DFT results

r2SCAN+rVV10 gives a vacuum-separated HfO2 (111) slab containing 4 cation planes and constructed from the non-centrosymmetric orthorhombic structure (space group Pca2_1) (P ∥ c, F⁻(ads) on the P+ face and substitutional F_O on the P− face, 1 of each per 45 Å² cell) (remark: not checked against measurements) an interlayer spacing between cation layers 1 and 2 (numbered from the positively polarized surface) of 2.942 Å, an interlayer spacing between cation layers 2 and 3 (numbered from the positively polarized surface) of 2.942 Å and an interlayer spacing between cation layers 3 and 4 (numbered from the positively polarized surface) of 2.927 Å.
r2SCAN+rVV10 gives a free-standing (001) film of 10 cation layers cut from rutile (P42/mnm) TiO2 (at -2% biaxial strain, bare) (remark: not checked against measurements) a cation sublattice layer spacing L1–L2 (L1 at the face with the higher vacuum level E_vac) of 0.822 Å, a cation sublattice layer spacing L2–L3 (L1 at the face with the higher vacuum level E_vac) of 2.089 Å, a cation sublattice layer spacing L3–L4 (L1 at the face with the higher vacuum level E_vac) of 1.075 Å, a cation sublattice layer spacing L4–L5 (L1 at the face with the higher vacuum level E_vac) of 1.902 Å, a cation sublattice layer spacing L5–L6 (L1 at the face with the higher vacuum level E_vac) of 1.139 Å and a cation sublattice layer spacing L6–L7 (L1 at the face with the higher vacuum level E_vac) of 1.901 Å.